Computed values

Formula & Symmetry & Case & Theory & Result \\
\hline
monoclinic YScFe$_{2}$CGe$_{2}$ & #8 & (010) surface, d$_{slab}$ = 9.6 Å & PBEsol & density of states within about 0.2 eV of the Fermi energy 0.748 states/eV per atom; spin polarization around the Fermi energy -7.01 %; maximum local spin moment 0.962 μ_B \\
Cd2Hg2STe3 & Pmm2 & - & AM05 & calculated HOMO-LUMO energy gap ΔE$_{HL}$ 0.000 eV \\
Sc4Ag2ZnCd & C2/m & - & HSE06 & calculated electronic band gap 0.00 eV \\
cubic BaFeO$_{3}$ & #221 & Se substitutional on O (Se$_\text{O}$), 16.7% Se substitution & SCAN & density of states within about 0.4 eV of the Fermi energy 0.160 states/eV per atom; spin polarization around the Fermi energy 47.24 %; M$_{tot}$ per cell 8.002 μ_B; maximum local spin moment 3.397 μ_B \\